Computed values

At the PBEsol on HSE06 geometries level, vanadium (V, which isn't a vacancy) on Hf's site in monoclinic HfO2 [P21/c] (charge -1, spin 1, about C1 symmetry, nucleus: V with 7 O at 2.02 to 2.30 Å, part of the defect and with the most spin) (remark: transition-metal guests' couplings missed their lab check; the orbital term is left out, and may be large) shows an A_iso(⁵¹V) of -123 MHz and an axial anisotropy (A∥ − A_iso)/2 of the ⁵¹V hyperfine tensor of 22.9 MHz.

According to HSE, vanadium (V, which isn't a vacancy) on Ga's site in zinc-blende GaAs [F-43m] (charge -1, spin 3/2, about C3v symmetry, nucleus: V with 4 As at 2.50 to 2.51 Å, part of the defect and with the most spin) (remark: transition-metal guests' couplings missed their lab check; the orbital term is left out, and may be large) has an A_iso(⁵¹V) of -54.5 MHz and an axial anisotropy (A∥ − A_iso)/2 of the ⁵¹V hyperfine tensor of 11.4 MHz.

According to DD-PBE0 on HSE06 geometries, Si-site vanadium adjacent to Si-site B in 4H-carborundum [P63mc, No. 186] (4H polytype, charge -1, spin 1/2, on the hexagonal site of Si and the quasi-cubic site of Si, about C1 symmetry, nucleus: V with 4 C at 1.95 to 2.02 Å, part of the defect and with the most spin) (remark: transition-metal guests' couplings missed their lab check; the orbital term is left out, and may be large) has an A_iso(⁵¹V) of -60.6 MHz and an axial anisotropy (A∥ − A_iso)/2 of the ⁵¹V hyperfine tensor of -80.4 MHz.

At the r2SCAN on HSE06 geometries level, Sn-site vanadium in rutile stannic oxide [P42/mnm, No. 136] (charge 0, spin 1/2, about D2h symmetry, nucleus: V with 6 O at 1.95 to 1.97 Å, part of the defect and with the most spin) (remark: transition-metal guests' couplings missed their lab check; the orbital term is left out, and may be large) shows an A_iso(⁵¹V) of -82.2 MHz and an axial anisotropy (A∥ − A_iso)/2 of the ⁵¹V hyperfine tensor of -98.7 MHz.